At the HSE06 ΔSCF on r2SCAN geometries level, an In atom (with a share of the trapped electrons; neighbours O at 2.13, 2.20, 2.22, 2.28 and 2.59 Å; nearest metal In at 2.87 Å; 2.07 Å from the defect) at an O vacancy (charge 0; the missing O was bonded to 2 In and 2 Ga; nearest metals In at 2.1 Å, In at 2.1 Å, Ga at 2.1 Å, Ga at 2.4 Å and In at 3.5 Å) in amorphous In-Ga-Zn-O (In:Ga:Zn = 3:2:1) (remark: not checked against measurements; a learned potential made the glass) shows a core-level In 3d binding-energy shift (relative to its element's mean in the defect-free film) of -0.58 eV.